Computed values

Calculations on ZnHgSr (space group P6_3/mmc, hexagonal) with DFT (r2SCAN) yield a DOS at EF of 0.65 per eV per atom.

Calculations on ZnCu2Mn (space group Fm-3m, cubic) with DFT (r2SCAN) yield a DOS at EF of 0.40 per eV per atom.

With r2SCAN+rVV10, we obtain for Bi8Cu2Mn7 (space group P-3m1, trigonal) a DOS at EF of 0.30 per eV per atom.

Calculations on YRh3B2 (space group P6/mmm) with DFT (r2SCAN) yield a DOS at EF of 0.366 per eV per atom.

With DFT (r2SCAN), we obtain for Sn3Al3Yb2 (space group Pmmm, orthorhombic) a DOS at EF of 0.50 per eV per atom.

Calculations on ordered W0.5Mo0.5Si2 (space group Cccm, orthorhombic) with DFT (r2SCAN) yield a DOS at EF of 0.02 per eV per atom.

Calculations on Sn6Pt4Sb3Te3 (space group R3, rhombohedral) with DFT (r2SCAN) yield a DOS at EF of 0.32 per eV per atom.

With DFT (r2SCAN), we obtain for V2NbO6 (space group P4_2/mnm, tetragonal) a DOS at EF of 0.302 per eV per atom.

Calculations on Mo3SeS3 (space group R-3, rhombohedral) with r2SCAN+rVV10 yield a DOS at EF of 0.576 per eV per atom.

With DFT (r2SCAN), we obtain for Y4Rh4Si7 (space group Cmcm) a DOS at EF of 0.503 per eV per atom.

With DFT (r2SCAN), we obtain for W2ThYN6 (space group Imm2, orthorhombic) a DOS at EF of 0.15 per eV per atom.

With DFT (PBEsol), we obtain for OsRe2LuSi2 (space group Amm2, orthorhombic) a DOS at EF of 0.45 per eV per atom.